Al(EtCp)(CH3)2 adsorbed on Al-terminated NiAl(100) / rev-vdW-DF2 (remark: this method missed its lab check on binding energies; an adsorbate's ring lies on the surface, and has nearly left its metal) / harmonic free energy of adsorption at 10 Pa and 200 °C -1.31 eV / harmonic free energy of adsorption at 10 Pa and 300 °C -0.97 eV / harmonic free energy of adsorption at 10 Pa and 400 °C -0.63 eV
HCHO adsorbed on Al-terminated Ni2Al3(10-11) / optB88-vdW//rev-vdW-DF2 (remark: the same calculation in rev-vdW-DF2 missed its lab check on binding energies) / harmonic free energy of adsorption at 10 Pa and 200 °C -1.37 eV / harmonic free energy of adsorption at 10 Pa and 300 °C -1.10 eV / harmonic free energy of adsorption at 10 Pa and 400 °C -0.84 eV
HCl(ads) on RuAl(110) with Al/Ru termination / rev-vdW-DF2 (remark: this method missed its lab check on binding energies) / harmonic free energy of adsorption at 10 Pa and 200 °C 0.59 eV / harmonic free energy of adsorption at 10 Pa and 300 °C 0.78 eV / harmonic free energy of adsorption at 10 Pa and 400 °C 0.98 eV
adsorbed cyclo[CH(SiI3)CHCHCHCH] on the Si-terminated Mo5Si3(110) surface / r²SCAN+rVV10//rev-vdW-DF2 (remark: the same calculation in rev-vdW-DF2 missed its lab check on binding energies; some starts fell apart, so it may be short-lived) / harmonic free energy of adsorption at 10 Pa and 200 °C -0.40 eV / harmonic free energy of adsorption at 10 Pa and 300 °C -0.07 eV / harmonic free energy of adsorption at 10 Pa and 400 °C 0.26 eV
cyclo[C(CH3)(SiH3)CHCHCHCH] adsorbed on Si-terminated HfSi(210) (axes b < c < a) / r²SCAN+rVV10//rev-vdW-DF2 (remark: the same calculation in rev-vdW-DF2 missed its lab check on binding energies) / harmonic free energy of adsorption at 10 Pa and 200 °C -0.71 eV / harmonic free energy of adsorption at 10 Pa and 300 °C -0.41 eV / harmonic free energy of adsorption at 10 Pa and 400 °C -0.12 eV
CH3CHCH2/Rh(100) / rev-vdW-DF2 (remark: this method missed its lab check on binding energies) / harmonic free energy of adsorption at 10 Pa and 200 °C -0.20 eV / harmonic free energy of adsorption at 10 Pa and 300 °C 0.06 eV / harmonic free energy of adsorption at 10 Pa and 400 °C 0.32 eV
SiI3N(C(CH3)(NCH3))(CH3) adsorbed on Ni/Si-terminated NiSi(010) (axes b < a < c) / optB88-vdW//rev-vdW-DF2 (remark: the same calculation in rev-vdW-DF2 missed its lab check on binding energies; a lower, chelated state may have been missed) / harmonic free energy of adsorption at 10 Pa and 200 °C -0.34 eV / harmonic free energy of adsorption at 10 Pa and 300 °C 0.02 eV / harmonic free energy of adsorption at 10 Pa and 400 °C 0.37 eV
cyclo-CH(CH3)CH2CH2CH2CH2 adsorbed on Ir(100) / r²SCAN+rVV10//rev-vdW-DF2 (remark: the same calculation in rev-vdW-DF2 missed its lab check on binding energies) / harmonic free energy of adsorption at 10 Pa and 200 °C 0.15 eV / harmonic free energy of adsorption at 10 Pa and 300 °C 0.41 eV / harmonic free energy of adsorption at 10 Pa and 400 °C 0.66 eV